Simulation summary

Within r2SCAN+SOC, NiAs-type TiSe (P63/mmc) is found to have an electronic density of states near the Fermi level (within about 0.4 eV) of 0.669 states/eV per atom. cubic CsFeF₃ was studied in PBEsol, where its electronic density of states near the Fermi level (within about 0.4 eV) equals 0.688 states/eV per atom, its spin polarisation near the Fermi level equals -100 % and its largest on-site spin moment equals 3.560 Bohr magnetons. Within mTASK, neutral Zr_{Pd} (next to 8 Pd and 4 Sc) in tetragonal ScZrPd₆ (P4/mmm) (32-atom host supercell) (remark: doubtful) is found to have an electronic density of states near the Fermi level (within about 0.4 eV) of 0.314 states/eV per atom. Within PBEsol, orthorhombic MnFePt₂Ni₄ (Pmm2) is found to have an electronic density of states near the Fermi level (within about 0.4 eV) of 0.795 states/eV per atom, a spin polarisation near the Fermi level of -15.35 % and a largest on-site spin moment of 3.459 Bohr magnetons. Ti6NbVCo8 (I4/mmm) was studied in v2-sregTM, where its electronic density of states near the Fermi level (within about 0.4 eV) equals 0.719 states/eV per atom, its spin polarisation near the Fermi level equals 58.81 % and its largest on-site spin moment equals 1.254 Bohr magnetons. Within r2SCAN+D3(BJ), neutral Vac_{Ge} in rhombohedral La₂Rh₃Ge (R-3m) (24-atom host supercell) is found to have an electronic density of states near the Fermi level (within about 0.4 eV) of 0.447 states/eV per atom. Mn substituting for Ni (next to 4 Al and 8 Ni) in Ni5Al3 (Cmmm) (1 in 20) was studied in r2SCAN+rVV10, where its electronic density of states near the Fermi level (within about 0.4 eV) equals 0.472 states/eV per atom, its spin polarisation near the Fermi level equals -2.30 %, its net spin magnetisation per cell equals 4.655 Bohr magnetons and its largest on-site spin moment equals 3.558 Bohr magnetons. Within HSE06, neutral Oᵢ in monoclinic La₆PtSe₅ (C2/m) (36-atom host supercell) is found to have an electronic density of states near the Fermi level (within about 0.4 eV) of 0.439 states/eV per atom. phi-Mn₃Al₁₀ was studied in LDA, where its electronic density of states near the Fermi level (within about 0.4 eV) equals 0.578 states/eV per atom, its spin polarisation near the Fermi level equals 3.96 % and its largest on-site spin moment equals 0.527 Bohr magnetons. Within r2SCAN+rVV10, neutral Vac_{Ti} (15-fold site) in orthorhombic Ti₄N (Cmmm) (30-atom host supercell) is found to have an electronic density of states near the Fermi level (within about 0.4 eV) of 0.915 states/eV per atom. Within r²SCAN, rhombohedral Ir₆Te₁₅Se (R-3) (two dopants in close proximity) is found to have an electronic density of states near the Fermi level (within about 0.4 eV) of 0.255 states/eV per atom and a defect–defect interaction energy (negative if attractive) of -0.071 eV. rhombohedral Rh₃S₈ (R-3) was studied in BEEF-vdW, where its electronic density of states near the Fermi level (within about 0.4 eV) equals 0.346 states/eV per atom. Bi_{V} in trigonal CV₂ (P-3m1) (16.7% Bi-doped) was studied in HSE06, where its electronic density of states near the Fermi level (within about 0.4 eV) equals 0.342 states/eV per atom. Ca_{La} in tetragonal LaCu₂Zn₄ (I4/mmm) (substituted fraction x = 1/4) was studied in HSE06, where its electronic density of states near the Fermi level (within about 0.4 eV) equals 0.262 states/eV per atom. Nb10CuRh (C2/m) was studied in HISS+SOC, where its electronic density of states near the Fermi level (within about 0.4 eV) equals 0.762 states/eV per atom. Within HSE06, Cd_{Tl} in cubic Li₃Tl (Fm-3m) (substituted fraction x = 1/8) is found to have an electronic density of states near the Fermi level (within about 0.4 eV) of 0.333 states/eV per atom.